Calculated properties

PET-OMat-S (machine-learned potential) gives trigonal MgZnPI (P3m1) (-0.8% biaxial strain in the (0001) plane) (remark: without LO-TO splitting) a highest-frequency Γ mode without LO–TO splitting of 382 cm^-1. GGA-PBEsol gives In4AlBN6 (P3m1) (at 12 GPa) a cell volume per atom of 12 Å³/atom.